{"formula": "fcc Al Σ3(112)[1-10] symmetrical tilt grain boundary with Si solute", "case": "one solute atom per 0.78 nm²", "xc": "RPBE", "remark": "the same calculation in r2SCAN missed its lab check", "segregation energy from a substitutional site in bulk Al (negative if bound) (most stable site) [eV]": -0.17}